According to transition-state theory on rev-vdW-DF2//r2SCAN+rVV10 (no better than guessing on published processes), the initial uptake of tricarbonyl(trimethylenemethane)ruthenium after the inhibitor butanal (100 Pa; a layer with a one-molecule gap in each cell wherever it stays) on bare Ru(0001) compared with β-Si$_{3}$N$_{4}$(0001) terminated by 6.0 OH and 6.0 NH groups per nm² (precursor at 10 Pa) (remark: this method missed its lab check on sticking probabilities; first steps on ideal surfaces, not a film's selectivity; the limits are for a further step that takes 1 s or no time; the slab has a lower form; this approach missed its lab check on selectivity; uptake on Ru(0001) is rough; uptake on hydroxylated Si3N4 may be too low) has a lower-bound log₁₀ uptake-rate ratio, Ru(0001)/hydroxylated Si$_{3}$N$_{4}$, at 250 °C of 8.8, a lower-bound log₁₀ uptake-rate ratio, Ru(0001)/hydroxylated Si$_{3}$N$_{4}$, at 350 °C of 7.5, an upper-bound log₁₀ uptake-rate ratio, Ru(0001)/hydroxylated Si$_{3}$N$_{4}$, at 250 °C of 11.3 and an upper-bound log₁₀ uptake-rate ratio, Ru(0001)/hydroxylated Si$_{3}$N$_{4}$, at 350 °C of 10.6.